Calculated properties

## triclinic PrBi7Zr6O24 (P1, #1)
DFT (r2SCAN) results
remark: 4f moments left out
magnetic moment: 0.00 μB per atom

## rhombohedral Sr3GeN3 (R-3, #148), neutral nitrogen-site vacancy
DFT (r2SCAN) results
net moment change per monovacancy (ΔM_vac): 1 Bohr magnetons

## monoclinic Mg2Sn2As3P (C2, #5)
HSE06 with spin-orbit coupling where it matters, averaged at 300 K, over all directions results
direction-averaged hole mass from HSE06: 0.49 m0

## orthorhombic TaVNi (Amm2, #38)
DFT (r2SCAN) results
calculated band-gap energy: 0.00 eV

## cubic SrRh2O4 (Fd-3m, #227)
DFT (r2SCAN) results
volume per atom: 13.2 Å3/atom

## tetragonal CeRuAsN (P4/nmm, #129)
DFT (r2SCAN) results
E_form: -1.17 eV atom⁻¹

## monoclinic Cu16Zn8Sn7CS32 (Cm, #8)
r2SCAN, harmonic results
lowest zone-center optical phonon frequency from r2SCAN (imaginary modes shown as negative): 56 cm^-1
r2SCAN frequency of the highest-lying Γ phonon before the LO-TO correction: 568 cm^-1
r2SCAN frequency of the softest cell-doubling mode (imaginary shown as negative): 47 cm^-1
most negative vibrational frequency with the r2SCAN meta-GGA (0 if all frequencies are real): 0 cm^-1
highest phonon frequency calculated with r2SCAN: 569 cm^-1
r²SCAN mean phonon frequency: 205 cm^-1

## monoclinic HfZr4N6 (C2/m, #12), neutral nitrogen-site vacancy
DFT (r2SCAN) results
net moment change per monovacancy (ΔM_vac): 0.00 Bohr magnetons